First-principles data

## IrTaO$_{4}$ [I4$_{1}$md], n-type carriers
r2SCAN+SOC results
remark: The undoped crystal's own electrons and holes change the coefficient by 10 μV/K or more up to 10¹⁸ per cm³ at 900 K, and the second set's often at heavier doping and lower temperature too. Those values hang on the gap, and on giving electrons and holes the same relaxation time. r2SCAN usually makes a gap too narrow. HSE06 gives these bands a gap of 2.34 eV
Seebeck coefficient at 300 K and a carrier concentration of 1e+18 cm⁻³: -616 uV/K
Seebeck coefficient at 300 K and a carrier concentration of 1e+19 cm⁻³: -418 uV/K
Seebeck coefficient at 300 K and a carrier concentration of 1e+20 cm⁻³: -224 uV/K
Seebeck coefficient at 300 K and a carrier concentration of 1e+21 cm⁻³: -89 uV/K

## Ba$_{2}$TeF$_{2}$ [I4/mmm]
r2SCAN+rVV10 results
E$_{f}$: -3.4 eV/atom

## B2 NiSi
DFT-r2SCAN results
EPC constant λ: 0.48
share of the total EPC constant due to the three lowest-frequency phonon branches: 86 %
superconducting critical temperature T$_{c}$: 0.72 K
superconducting Tc from anisotropic theory: 0.95 K
McMillan superconducting critical temperature: 0.87 K
Allen–Dynes T$_{c}$: 0.89 K

## Ca$_{6}$CoN$_{5}$ [P6$_{3}$/mcm]
DFT-r2SCAN results
largest phonon frequency in the Brillouin zone: 710 cm^-1
highest LO phonon frequency at Γ: 703 cm^-1
centroid of the phonon DOS: 289 cm^-1
T$_{D}$ derived from the average phonon frequency: 553 K
widest gap in the phonon density of states: 105 cm^-1
zero-point energy: 53.7 meV/atom

## AlB2-type HfB$_{2}$ [P6/mmm], p-type carriers
r2SCAN+SOC results
remark: The undoped crystal's own electrons and holes change the coefficient by 10 μV/K or more up to 10²¹ per cm³ at 300 K, up to 10²¹ at 600 K and up to 10²¹ at 900 K, and the second set's often at heavier doping and lower temperature too. Those values, of which some even have their sign reversed, hang on the overlap, and on giving electrons and holes the same relaxation time. r2SCAN can close a real gap. HSE06 gives these bands no gap
Seebeck coefficient at 900 K and a carrier concentration of 1e+18 cm⁻³: -32 uV/K
Seebeck coefficient at 900 K and a carrier concentration of 1e+19 cm⁻³: -32 uV/K
Seebeck coefficient at 900 K and a carrier concentration of 1e+20 cm⁻³: -33 uV/K
Seebeck coefficient at 900 K and a carrier concentration of 1e+21 cm⁻³: -36 uV/K

## Ag$_{2}$CdSiSe$_{3}$S [Cm]
r2SCAN+rVV10 and r2SCAN results
frequency of the most intense Raman mode: 266 cm^-1
% of total integrated Raman intensity in the dominant peak: 33
scattering efficiency of the most intense Raman band: 1900 ×10⁻⁹ per cm per sr
Raman scattering efficiency dS/dΩ summed over all modes: 5800 ×10⁻⁹ per cm per sr
average high-frequency dielectric constant ε$_{∞}$: 6.84

## Ag$_{2}$AlF$_{5}$ [Immm]
DFT-r2SCAN results
calculated bandgap energy: 2.0 eV

## MgAl$_{2}$O$_{4}$ spinel [Fd$\bar{3}$m], Al 2p level, reference: aluminium, in space group 225
DFT-r2SCAN results
core-level binding energy referenced to the VBM: 71.56 eV
XPS chemical shift: -1.14 eV
initial-state contribution to the core-level shift: -3.65 eV
BE shift due to core-hole screening: 2.51 eV

## Bi$_{4}$GeTe$_{7}$ [P$\bar{3}$m1]
r2SCAN+rVV10 results
F$_{vib}$(50 K): 14 meV/atom
F$_{vib}$(100 K): 4 meV/atom
F$_{vib}$(200 K): -30 meV/atom
F$_{vib}$(298 K): -76 meV/atom
F$_{vib}$(600 K): -262 meV/atom
F$_{vib}$(1000 K): -570 meV/atom

## Sr2Al2GeO7 [P21], electrons
HSE06+SOC results
Seebeck coefficient at 300 K and a carrier concentration of 1e+18 cm⁻³: -386 uV/K
Seebeck coefficient at 300 K and a carrier concentration of 1e+19 cm⁻³: -197 uV/K
Seebeck coefficient at 300 K and a carrier concentration of 1e+20 cm⁻³: -61 uV/K

## CaMnTi(PO$_{4}$)$_{3}$ [Cc]
r2SCAN+U and HSE06 results
total (electronic + ionic) dielectric constant: 11

## ZrF$_{4}$ [P2$_{1}$/c]
DFT-r2SCAN results
specific heat c$_{v}$ at 298 K: 0.612 J g⁻¹ K⁻¹

## TlCu2O2 [Imma]
DFT-r2SCAN results
specific heat c$_{v}$ at 298 K: 0.290 J g⁻¹ K⁻¹

## SnGe3S4 [Pm], electrons
r2SCAN+SOC results
remark: The undoped crystal's own electrons and holes change the coefficient by 10 μV/K or more up to 10¹⁸ per cm³ at 900 K, and the second set's often at heavier doping and lower temperature too. Those values hang on the gap, and on giving electrons and holes the same relaxation time. r2SCAN usually makes a gap too narrow. HSE06 gives these bands a gap of 1.45 eV
maximum PF/τ at 300 K: 10 ×10¹⁰ W/(m K² s)
maximum PF/τ at 600 K: 34 ×10¹⁰ W/(m K² s)
maximum PF/τ at 900 K: 65 ×10¹⁰ W/(m K² s)

## CoRu7 [P-6m2], at 300 K
DFT-r2SCAN results
remark: metallic, and in good metals electrons carry most of the heat; the lattice part leaves out scattering by electrons, so may be too high
phonon thermal conductivity: 20 W m-1 K-1
k$_{L}$ (no isotope scattering): 26 W m-1 K-1
lattice thermal conductivity at a grain size of 100 nm: 15 W m-1 K-1
lattice thermal diffusivity: 6.9 mm²/s
isochoric volumetric heat capacity: 2.92 MJ/(m³ K)
heat-capacity-weighted relative anharmonic linewidth (% of phonon frequency): 0.29

## RhS$_{2}$O$_{6}$F$_{2}$ [P$\bar{1}$]
r2SCAN+rVV10 results
mean on-site force constant Φ$_{ii}$ of Rh: 300 N/m
mean on-site force constant Φ$_{ii}$ of S: 1245 N/m
mean on-site force constant Φ$_{ii}$ of O: 396 N/m
mean on-site force constant Φ$_{ii}$ of F: 222 N/m